Calculated properties

V_O–H complex near the a-Al2O3/a-InGaZn4O7 interface, 0.1 angstroms inside the Al2O3 (amorphous) from interface 1
functional: HSE06 hybrid DFT
remark: one site in one model; the glass itself may hold the carrier; the passivant doesn't stay bonded at the defect; a nearby site is lower; a lower state of another sort isn't counted; includes a wider rearrangement of the stack; this method missed its lab check
transition level above valence band of amorphous InGaZn4O7 (+3/+1): 2.10 eV

V_O–N complex near the a-HfO2/a-InGaZn4O7 interface, 0.2 angstroms inside the HfO2 (amorphous) from interface 1
functional: HISS
remark: one site in one model; a metastable level in HSE06; the glass itself may hold the carrier; includes a wider rearrangement of the stack; the same calculation in HSE06 missed its lab check
transition level above valence band of amorphous InGaZn4O7 (+2/+1): 2.89 eV
transition level above valence band of amorphous InGaZn4O7 (+1/0): 2.46 eV